[PBE] ordered GaSe0.5S0.5, isolated sheet (remark: doubtful): ionization potential = 6.13 eV
[r2SCAN+rVV10] BiSbTe3, sheet, +1.6% biaxial strain in its plane: ionization potential = 5.36 eV
[PBE0@PBE] molybdenum(IV) telluride, isolated sheet, uniaxial ε = +2.4% along the shortest lattice translation: ionization potential = 5.40 eV
[PBEsol] Ga4Te2SeS, isolated sheet, uniaxial ε = +2% along the shortest lattice translation (remark: doubtful): ionization potential = 5.58 eV